1. α-cristobalite SiO2(101) surface with 4.9 single silanol groups per nm², band of the symmetric C-H stretch of CH3 bonded to C (one mode per cell) at the reacting site after the step O-H* + Si(nPr)(OMe)3 → O-Si(nPr)(OMe)2* + MeOH, cell covering 1.6 square nanometres: DFT (PBEsol) (remark: not checked against measurements; the product may have lower forms) out-of-plane IR intensity per cell 0.1 km/mol
2. amorphous In-Ga-Zn oxide (In:Ga:Zn = 2:1:3), O atom (neighbours Zn at 1.92 Å (which has 4 O), In at 2.10 Å (6 O), In at 2.15 Å (6 O), In at 2.25 Å (6 O)), defect-free, quenched sample 1, rearranged to a lower form, 1 eV broadening, energy scale calibrated to ZnO's measured peak: LAK with a full core hole on r²SCAN geometries (remark: not checked against measurements; a learned potential made the glass) oxygen K-edge photoabsorption cross section at peak 1 of 2 1.06 Mb, X-ray absorption cross-section σ at the 2nd of 2 O K-edge peaks 0.70 Mb
3. the reaction Ru(CH3C(CH)C(CH2)CH3)* → Ru* + CH3C(CH)C(CH2)CH3* on Al/Ru-terminated RuAl(110): r²SCAN+rVV10//rev-vdW-DF2 (remark: the same calculation in rev-vdW-DF2 missed its lab check; the slab's lower magnetic state isn't used) activation barrier relative to the adsorbed reactant 0.73 eV
4. HF/α-Al2O3(1-102) adsorption system (6.6 molecules nm⁻², initially clean surface), simulation cell with a 1.22 nm² cross-section parallel to the surface: r²SCAN+rVV10 shift of the vacuum level from the unmodified surface, relative to the potential deep in the slab 2.04 eV
5. diamond-cubic Ge (Fd-3m), nitrogen-vacancy complex, at the measured lattice, charge 0, spin 1/2, about Cs symmetry, nucleus: Ge with 3 Ge at 2.47 to 2.55 Å, 3.53 Å from the atom with the most spin, mean of 2 alike: DD-PBE0 on HSE06 geometries (remark: probably depends on the cell's size; sensitive to the k-mesh; the isotropic part lacks core polarization) isotropic component of the germanium-73 hyperfine tensor -28.5 MHz, uniaxial part (A∥ − A_iso)/2 of the Ge-73 hyperfine tensor -1.67 MHz
6. Al3Ti (I4/mmm), free-standing 2.97 nm thick (112) film, D022 structure, 13 atomic layers, 300 K, current along [11-1]: DFT (r2SCAN) (remark: not checked against measurements; magnetic here, unlike the bulk, perhaps spuriously; functionals differ widely on its moments) ballistic conductance per width G/W at -0.2 eV relative to the Fermi level 16.1 G₀/nm, ballistic conductance per width G/W at -0.1 eV relative to the Fermi level 14.9 G₀/nm, ballistic conductance per width G/W at +0.1 eV relative to the Fermi level 13.0 G₀/nm, ballistic conductance per width G/W at +0.2 eV relative to the Fermi level 11.6 G₀/nm
7. Fe(C4H6)⁺ + C6H6 + 2e⁻ channel in electron ionization of gas-phase Fe(C6H6)(C4H6), ligand: butadiene: PBE0-D3(BJ)//ωB97X-D3(BJ) (remark: not checked against measurements; the double hybrid and the other functionals disagree) thermochemical onset at 0 K 7.90 eV
8. amorphous ternary oxide containing indium and zinc in a mole ratio of 2 to 1, O atom (bonded to 3 In and 1 Zn at 2.14 to 2.30 Å), pristine structure from quench run 3: DFT (r2SCAN) (remark: such values missed their lab check; a learned potential made the glass) electric quadrupole coupling constant C_Q of the O-17 nucleus 3.90 MHz, EFG tensor asymmetry 0.45